- YGaSc4Al4N10 (C2, no. 5): LDA (remark: doubtful: it includes the strain energy of another functional's geometry) mixing energy relative to YSc2Al2N5 and GaSc2Al2N5 in the C2/m structure -2.246 meV/atom